Computed values

| crystal | space group | functional | result |
|---|---|---|---|
| CaCo4Sn2Ge4 | #121 | r²SCAN | lightness in the CIE L*a*b* color space 78; CIE 1976 a* coordinate -1; colour coordinate b* 3; C* 3 |
| AgMn3I8 | C2/m | HSE06 | computed spin-resolved band gap (one channel) 3.33 eV |
| AgZn15 | #187 | r²SCAN | density of states at the Fermi level 0.17 per eV per atom |
| NaH3F4 | #167 | r²SCAN | electric field gradient Vzz at Na 0.66 ×10²¹ V/m²; η of the EFG at Na 0.00; magnitude of the Na quadrupole coupling constant 1.65 MHz; max. NQR freq. (Na) 0.827 MHz; electric field gradient Vzz at H 2.12 ×10²¹ V/m²; η of the EFG at H 0.05 |